Simulation summary

G0W0 from r²SCAN predicts that PbFCl-type PbIF (against: water) has a calculated E_g^QP (G₀W₀) of 3.43 eV. r²SCAN+rVV10 gives ReHg7P16 (space group Amm2) a D_calc of 6.90 g/cm^3, a formation energy with respect to competing phases of 264 meV/atom, a cohesive energy of 2.73 eV atom⁻¹ and an electronic density of states at the Fermi level N(E_F) of 0.10 per eV per atom. RPBE predicts that a (10-10) slab of MgHf3N4 (space group P63/mmc, hexagonal) has a RPBE adsorption energy of H of -0.80 eV. r2SCAN meta-GGA predicts that CrTi2N3 (space group C2/m, monoclinic) has a net magnetization of 0.00 μB per atom. r2SCAN meta-GGA predicts that Ni2FeSb (space group P4/nmm, tetragonal) (remark: the magnetic order is undecided) has a site magnetic moment (max.) of 2.93 μ_B, a μ_0M of 0.66 T, an unsigned degree of spin polarisation at E_F of 13 % and a magnetic energy difference ΔE = E_other − E_FM (lowest-energy other order) of 3 meV per magnetic atom. r2SCAN meta-GGA gives Sr2CoAlO6 (space group Fm-3m, cubic) a formation enthalpy of -2.42 eV atom⁻¹. r2SCAN meta-GGA predicts that a (012) slab of HfZnSi (space group Pnma, orthorhombic) has a γ_surf of 1.59 J m-2. r2SCAN meta-GGA predicts that Dy2O2S (space group P-3m1, trigonal) (remark: 4f moments left out) has a net magnetization of 0.00 μB per atom. r²SCAN+U gives Rb2CuFeF6 (space group Fm-3m, cubic) a D_calc of 4.65 g/cm^3 and a formation energy with respect to competing phases of 55 meV/atom. r2SCAN meta-GGA gives La2SiO5 (space group C2/c, monoclinic) a net magnetization of 0.00 μB per atom. r²SCAN+rVV10 gives the (0001) surface of Sc18Sn4N17 (space group P-3m1) an E_vac − E_F of 3.78 eV. HSE06 with spin-orbit coupling where it matters, averaged at 300 K, over all directions predicts that Cu2Al2Te3Se (space group C2, monoclinic) (carriers: holes) has an average hole effective mass (HSE06) of 0.56 m₀. r2SCAN meta-GGA gives Ba4Th3O10 (space group Pbca, orthorhombic) a net magnetization of 0.00 μB per atom. r2SCAN meta-GGA gives NdYB2N4 (space group P1) (remark: 4f levels left out) a calculated E_g (direct) of 2.61 eV. r²SCANh gives AgIrO3 (space group Pmma, orthorhombic) a cell volume per atom of 12.3 Å3/atom. r2SCAN meta-GGA gives Th5InAs4 (space group R-3m, rhombohedral) a compression modulus of 94 GPa. r2SCAN meta-GGA gives Mn4Rh3Pd2Hg3 (space group Pmmm, orthorhombic) a formation enthalpy of -0.33 eV atom⁻¹. r2SCAN meta-GGA gives FeGaB (space group Cmcm, orthorhombic) a site magnetic moment (max.) of 1.82 μ_B, a μ_0M of 0.66 T, an unsigned degree of spin polarisation at E_F of 9 % and a magnetic energy difference ΔE = E_other − E_FM (lowest-energy other order) of 48 meV per magnetic atom. r²SCANh gives Ca2ZrO3 (space group P63/mmc, hexagonal) a formation enthalpy of -3.04 eV atom⁻¹. r2SCAN meta-GGA predicts that a (021) slab of Sr5Sn2P6 (space group Pbam, orthorhombic) has a γ_surf of 0.69 J m-2. r2SCAN meta-GGA predicts that NaLiF2 (space group Pnma, orthorhombic) has a compression modulus of 57 GPa. r²SCAN+rVV10 gives Ge31TcTe32 (space group R3m) a formation enthalpy of -0.02 eV atom⁻¹. r2SCAN meta-GGA predicts that Ba2TaNbC2N2 (space group Pmma, orthorhombic) has a shear modulus of 41 GPa and an E-modulus of 111 GPa. r2SCAN meta-GGA gives Nb3Os2Ir3 (space group P42/n, tetragonal) a cell volume per atom of 15.4 Å3/atom. r2SCAN meta-GGA gives TiSi8N12 (space group P21/m, monoclinic) a formation enthalpy of -1.28 eV atom⁻¹. r2SCAN meta-GGA predicts that Ta27Re26 (space group Pm-3m, cubic) (nonmagnetic calculation) has a formation enthalpy of -0.46 eV atom⁻¹. r²SCAN+rVV10 gives RbGaSe3 (space group Cc, monoclinic) a formation enthalpy of -0.89 eV atom⁻¹. GGA-PBEsol gives Na3GaWN4 (space group Pnna, orthorhombic) a D_calc of 4.64 g/cm^3 and a formation energy with respect to competing phases of 162 meV/atom. r2SCAN meta-GGA gives a (100) slab of Tc3Ge (space group C2/m, monoclinic) (slab: large) a meta-GGA (r2SCAN) adsorption energy for *N of -1.72 eV, a meta-GGA (r2SCAN) adsorption energy for *O of -1.28 eV and a difference in adsorption energies (N minus O) at the r²SCAN level of -0.44 eV. SCAN predicts that YBi3O6 (space group R3, rhombohedral) has a D_calc of 7.95 g/cm^3. r2SCAN meta-GGA predicts that interstitial carbon (C(i)) in La15Pt44B16 (space group I4mm, tetragonal) has a binding energy of an extra carbon atom to the host lattice of 1.53 eV, a relaxation volume Ω_rel of an interstitial carbon atom of 3.4 Å^3 and a C-induced change in net cell magnetic moment (one atom added) of 0.00 μ_B. r2SCAN meta-GGA gives TaW5Si2 (space group Pmma, orthorhombic) a formation enthalpy of -0.14 eV atom⁻¹.